Computed values

According to r2SCAN+rVV10, an O atom (bonded to H and C, and to Ga of the surface; donating 2 H bonds to O) of intact adsorbed MeOH on (010)-oriented β-Ga₂O₃ with a hydroxylated surface (terminal OH: 5.8 × 10¹⁴ cm⁻², bridging OH: 5.8 × 10¹⁴ cm⁻²) (surface coverage 0.73 nm⁻²) has a bond length O-H of 0.98 Å, a bond length O-C of 1.44 Å, a bond length O-Ga (to the surface) of 2.13 Å, a shortest hydrogen-bond length from H to its acceptor (donated to O) of 2.12 Å and a height above the adsorbate-free surface's top heavy atom of -0.2 Å. According to r2SCAN+rVV10, an O atom (in HOZn; bonded to H and Zn, and to Hf of the surface) of the adsorbed product of the step O-ZnEt* + H2O → O-Zn(OH)* + C2H6 (earlier: ZnEt2 binds at O-H and loses Et as C2H6) on hydroxylated monoclinic HfO2(-111), with 2.3 terminal OH and 2.3 bridging OH per nm² (coverage 0.76 per nm²) (remark: the product may have lower forms) has a bond length O-H of 0.96 Å, a bond length O-Zn of 1.91 Å, a bond length O-Hf (to the surface) of 2.22 Å and a height above the adsorbate-free surface's top heavy atom of 0.6 Å. At the r2SCAN+rVV10 level, an O atom (in C2H7O3Si; bonded to H and O; accepting an H bond from O, donating an H bond to O) of the adsorbed product of the step O-SiHMe2* + O3 → O-SiMe2(OOOH)* (earlier: SiH2Me2 binds at O-H and loses H as H2) on SiO₂(101) (α-cristobalite, single SiOH: 4.9 nm⁻²) (surface coverage 0.61 nm⁻²) (remark: the product may have lower forms) shows a bond length O-H of 0.98 Å, a bond length O-O of 1.42 Å, a hydrogen-bond length from H to its acceptor (accepted from O) of 1.87 Å, a hydrogen-bond length from H to its acceptor (donated to O) of 1.86 Å and a height above the adsorbate-free surface's top heavy atom of 1.4 Å. At the r2SCAN+rVV10 level, a surface O atom (bonded to H and Si, and to In of the adsorbate; donating an H bond to N; 1.0 Å below the adsorbate-free surface's top heavy atom) beside intact adsorbed InMe3 on a-Si₂N₂O terminated by NH₂ (1.7 nm⁻²), OH (3.4 nm⁻²) and NH (3.4 nm⁻²) (surface coverage 0.85 nm⁻²) (remark: one small patch, and a learned potential made the glass; the surface is metastable, as it has a lower form) shows a bond length O-H of 0.98 Å, a bond length O-Si of 1.66 Å, a bond length O-In (to the adsorbate) of 2.37 Å and a hydrogen-bond length from H to its acceptor (donated to N) of 2.10 Å. According to r2SCAN+rVV10, a surface O atom (bonded to H, and to Si of the adsorbate; donating an H bond to O; 0.2 Å above the adsorbate-free surface's top heavy atom) beside reacted SiH2Cl2 (split into Cl2H2OSi (with OH from the slab, with no bond to the surface) and H (on Ge)) on (2×1)-reconstructed Ge(100) surface with one Ge–OH and one Ge–H per dimer, all Ge–OH on the same side of the row (surface coverage 0.78 nm⁻²) (remark: other products may be lower) has a bond length O-H of 0.99 Å, a bond length O-Si (to the adsorbate) of 1.61 Å and a hydrogen-bond length from H to its acceptor (donated to O) of 1.65 Å.